Simulation summary

a free-standing (-111) film of 6 cation layers cut from monoclinic (P21/c) HfO2, bare, doped with 2 La for Hf and 1 O vacancy per 44 Å² cell, dopants in the second cation layer by PBEsol on r2SCAN+rVV10 geometries (remark: not checked against measurements; includes a move of the O vacancy to the surface) -> solution energy (taking up hexagonal La2O3 and giving off monoclinic HfO2) 0.661 eV per La, change on doping in the vacuum-level step (face near the dopants minus far face) -0.02 eV